compound  symmetry  functional  result
LaCuO₂  P6₃/mmc, #194  r2SCAN  first moment of the normalized lanthanum partial phonon density of states 129 cm⁻¹; first moment of the normalized copper partial phonon density of states 163 cm⁻¹; first moment of the normalized oxygen partial phonon density of states 391 cm⁻¹
NiMnSe2  P-3m1  r2SCAN  first moment of the normalized nickel partial phonon density of states 148 cm⁻¹; first moment of the normalized manganese partial phonon density of states 140 cm⁻¹; first moment of the normalized selenium partial phonon density of states 145 cm⁻¹
AuTaS₂  P-6m2, #187  r2SCAN  mean vibrational frequency 231 cm⁻¹; Debye temperature ΘD based on the mean phonon frequency ⟨ω⟩ 444 K; width of the widest forbidden frequency range between phonon bands 109 cm⁻¹; E_ZPE 43.0 meV atom⁻¹; specific heat at constant volume at 298 K 0.198 kJ/(kg K)
ZnSnF4  P-1  r2SCAN  first moment of the normalized zinc partial phonon density of states 185 cm⁻¹; first moment of the normalized tin partial phonon density of states 107 cm⁻¹; first moment of the normalized fluorine partial phonon density of states 256 cm⁻¹
GaRhF6  R-3  r2SCAN  first moment of the normalized gallium partial phonon density of states 255 cm⁻¹; first moment of the normalized rhodium partial phonon density of states 262 cm⁻¹; first moment of the normalized fluorine partial phonon density of states 347 cm⁻¹
GdMoO₄F  P2₁/c, #14  r2SCAN  first moment of the normalized gadolinium partial phonon density of states 132 cm⁻¹; first moment of the normalized molybdenum partial phonon density of states 296 cm⁻¹; first moment of the normalized oxygen partial phonon density of states 440 cm⁻¹; first moment of the normalized fluorine partial phonon density of states 271 cm⁻¹
Sm₃SbO₇  Cmcm, #63  r2SCAN  first moment of the normalized samarium partial phonon density of states 137 cm⁻¹; first moment of the normalized antimony partial phonon density of states 245 cm⁻¹; first moment of the normalized oxygen partial phonon density of states 420 cm⁻¹
TiAuIn  F-43m, #216  r2SCAN  first moment of the normalized titanium partial phonon density of states 206 cm⁻¹; first moment of the normalized gold partial phonon density of states 112 cm⁻¹; first moment of the normalized indium partial phonon density of states 136 cm⁻¹
Mg₆ZrO₈  Fm-3m, #225  r2SCAN  first moment of the normalized magnesium partial phonon density of states 311 cm⁻¹; first moment of the normalized zirconium partial phonon density of states 253 cm⁻¹; first moment of the normalized oxygen partial phonon density of states 429 cm⁻¹
α-lithium amide  I-4, #82  r2SCAN  first moment of the normalized lithium partial phonon density of states 396 cm⁻¹; first moment of the normalized nitrogen partial phonon density of states 439 cm⁻¹; first moment of the normalized hydrogen partial phonon density of states 1574 cm⁻¹
CrZrTaO₆  P4₂nm, #102  r2SCAN+U  first moment of the normalized chromium partial phonon density of states 303 cm⁻¹; first moment of the normalized zirconium partial phonon density of states 213 cm⁻¹; first moment of the normalized tantalum partial phonon density of states 169 cm⁻¹; first moment of the normalized oxygen partial phonon density of states 454 cm⁻¹
Sr₂ErMoO₆  P2₁/c, #14  r2SCAN+U  first moment of the normalized strontium partial phonon density of states 127 cm⁻¹; first moment of the normalized erbium partial phonon density of states 149 cm⁻¹; first moment of the normalized molybdenum partial phonon density of states 260 cm⁻¹; first moment of the normalized oxygen partial phonon density of states 384 cm⁻¹